Calculated properties

Calculations on Co2(CN2)3 [R-3c] with DFT (r2SCAN) yield an atomic volume of 10 Å³/atom.

With r²SCANh, we obtain for Lu3Hf4Nb3O20 [P-1] an atomic volume of 12 Å³/atom.